Computed values

Within AM05, Bi1 I1 in F4̄3m (remark: doubtful: it includes the strain energy of another functional's geometry) is found to have a formation energy per atom of 0.46 eV per atom. In the lab, Bi1 I1 (C2/m) shows a formation enthalpy of -13.33 kcal/mol (298 K).
Be1 Se1 in F4̄3m (on the lattice of BeS) was studied in HSE06@PBE, where its theoretical bandgap energy equals 3.00 eV. Experimentally, unstrained Be1 Se1 (adamantine, F-43m) has a band gap of 4.3 eV (300 K).
Within rVV10, Cd1 Cl4 Ni1 in C2/m (+1.2% uniaxial strain along [010]) (remark: without LO-TO splitting) is found to have a highest optical phonon frequency at Γ of 241 1/cm.
Al2 Ni1 Ru1 in P4/mmm (+3.6% uniaxial strain along [001]) was studied in DFT (LDA), where its Fermi-level density of states equals 0.349 states/eV per atom, its mean Fermi speed equals 5.452 10⁵ m/s, its elastic strain energy equals 12.26 meV/atom and its applied uniaxial stress (σ > 0 for tension) equals 8.464 GPa.